First-principles data

Crystal & Symmetry & Case & Theory & Remark & Result \\
\hline
monoclinic HfO₂ & P2₁/c, monoclinic & Hᵢ-Al(Hf) associate, charge 0, atom: O with 3 Hf at 2.05 to 2.11 Å, 2.9 Å from the defect & r²SCAN & - & O Bader charge q (ground state) -1.30 e; change in O Bader charge relative to the perfect crystal 0.05 e \\
quartz (SiO₂) & P3₂21, trigonal & Vac(Si), charge -4 & r²SCAN & - & q_Bader(O) for one atom 4.8 Å from the defect center (lower of 2 distinct values at this distance) -1.62 e; partial charge q from Bader analysis of one O atom 4.8 Å away from the defect center, the higher in signed value of 2 types there -1.56 e; Bader charge of one Si atom 5.2 Å from the defect center 3.21 e; Bader charge of one O atom 5.7 Å from the defect center -1.61 e; Bader charge of one O atom 5.9 Å from the defect center -1.60 e; Bader charge of one Si atom 6.0 Å from the defect center 3.18 e \\
pristine TiN(100) & - & O atom (bonded to H and C; donating an H bond to N) of intact adsorbed HCOOH, coverage 0.86 per nm² & r²SCAN on r²SCAN+rVV10 geometries & at best metastable, as a reacted form is lower & ground-state QTAIM charge of O -1.24 e; atoms-in-molecules (AIM) charge on O with the core vacancy present and its charge counted -0.76 e; Bader electron gain ΔN of the adsorbate in response to core ionization (overestimates the transferred charge) 0.75 \\
HfZrO4 & Pc & vacancy of Hf, polar orthorhombic phase, Hf and Zr in alternate (001) planes, charge -2, atom: O with 1 O at 1.48 Å, 1 Hf at 2.13 Å and 2 Zr at 2.27 to 2.76 Å, 2.1 Å from the defect & r²SCAN & - & O Bader charge q (ground state) -0.77 e; change in O Bader charge relative to the perfect crystal 0.55 e \\
α-Al2O3 & R-3c & Hf on Al's site, charge +1, atom: O with 3 Al at 1.85 to 2.02 Å and 1 Hf at 1.97 Å, 2.0 Å from the defect & r²SCAN & - & O Bader charge q (ground state) -1.54 e; change in O Bader charge relative to the perfect crystal 0.13 e \\
m-ZrO₂ & - & Oᵢ-Hᵢ associate, charge +1, on the O site with 3 Zr at 2.05 to 2.16 Å, atom: O with 1 O at 1.49 Å and 3 Zr at 2.21 to 2.23 Å, bonded to the defect's own O & r²SCAN & - & O Bader charge q (ground state) -0.72 e; change in O Bader charge relative to the perfect crystal 0.58 e \\
wurtzite ZnO & P6₃mc, hexagonal & Mg(Zn)-Mg(Zn) associate, charge 0 & r²SCAN & - & Bader charge of one O atom 1.1 Å from the defect center -1.44 e; Bader charge of one O atom 2.1 Å from the defect center -1.36 e; mean Bader charge on 2 O atoms at 2.6 Å from the defect centre -1.36 e; mean Bader charge on 4 Zn atoms at 2.8 Å from the defect centre 1.27 e; mean Bader charge on 2 O atoms at 3.1 Å from the defect centre -1.36 e; Bader charge of one O atom 3.4 Å from the defect center -1.36 e \\
amorphous InGaZnO4 with 6.9 OH per nm² & - & surface O atom (bonded to H and In; accepting an H bond from O; 0.1 Å above the adsorbate-free surface's top heavy atom) beside intact adsorbed pyridine, coverage 0.86 per nm² & r²SCAN on r²SCAN+rVV10 geometries & one small patch, and a learned potential made the glass; the surface is metastable, as it has a lower form; a bond of the surface opens & ground-state QTAIM charge of O -1.25 e; atoms-in-molecules (AIM) charge on O with the core vacancy present and its charge counted -0.75 e \\
H-covered Ru(0001) (θ = 1 ML, fcc sites) & - & O atom (in OH; bonded to H, and to 3 Ru of the surface) of reacted atomic O (turned into OH (with H from the slab, on Ru)), coverage 0.99 per nm² & r²SCAN on r²SCAN+rVV10 geometries & other products may be lower & ground-state QTAIM charge of O -1.16 e; atoms-in-molecules (AIM) charge on O with the core vacancy present and its charge counted -0.82 e; Bader electron gain ΔN of the adsorbate in response to core ionization (overestimates the transferred charge) 0.53 \\
MgO & Fm-3m, cubic & Hᵢ-Vac(Mg) associate, charge -1 & r²SCAN & - & Bader charge of one O atom 1.5 Å from the defect center -1.57 e; mean Bader charge on 4 O atoms at 2.3 Å from the defect centre -1.64 e; mean Bader charge on 4 Mg atoms at 2.7 Å from the defect centre 1.67 e; Bader charge of one O atom 2.7 Å from the defect center -1.64 e; Bader charge of one Mg atom 2.9 Å from the defect center 1.67 e; mean Bader charge on 4 Mg atoms at 3.3 Å from the defect centre 1.67 e \\
Mo(110)-(2×1) with 0.5 ML of O in threefold hollow sites & - & O atom (bonded to Ru) of intact adsorbed RuO4, coverage 0.89 per nm² & r²SCAN on r²SCAN+rVV10 geometries & partly dissociated, with a bond stretched by over 18%; at best metastable, as a reacted form is lower; a bond of the surface opens & ground-state QTAIM charge of O -0.57 e; atoms-in-molecules (AIM) charge on O with the core vacancy present and its charge counted -0.48 e; Bader electron gain ΔN of the adsorbate in response to core ionization (overestimates the transferred charge) 0.97 \\
beta-Ga₂O₃ & C2/m, monoclinic & Hᵢ-Vac(O) associate, charge +1, on the O site with 3 Ga at 1.84 to 1.94 Å & r²SCAN & the H fills the vacancy & Bader charge of one O atom 3.1 Å from the defect center -1.30 e; Bader charge of one O atom 4.1 Å from the defect center -1.31 e \\